HfNbRe2 (Fm-3m); r²SCAN+rVV10; bulk modulus: 254 GPa
SnIn<sub>2</sub>ZnN<sub>4</sub> (I-4, No. 82); r²SCAN+rVV10; shear modulus: 60 GPa; Young's modulus: 159 GPa
Al<sub>2</sub>MgSc(112) (I4/mmm, No. 139); r²SCAN+rVV10; surface energy: 1.16 J/m²
MgCN2 (R-3m), temperature: 300; Boltzmann equation in PET-MAD, on a structure that the potential relaxed and DFT didn't; share of the lattice thermal conductivity that is tunnelling between modes at 300 K by the Boltzmann equation in a learned potential: 0.99 %; share of the heat-carrying phonons' scattering that is by four-phonon collisions at 300 K by the Boltzmann equation in a learned potential: 27.6 %; free path beyond which half of the heat is carried at 300 K by the Boltzmann equation in a learned potential: 21.0 nm; lattice thermal conductivity along a at 300 K by the Boltzmann equation in a learned potential: 21.26 W/(m K); lattice thermal conductivity along b at 300 K by the Boltzmann equation in a learned potential: 21.26 W/(m K); lattice thermal conductivity along c at 300 K by the Boltzmann equation in a learned potential: 26.53 W/(m K)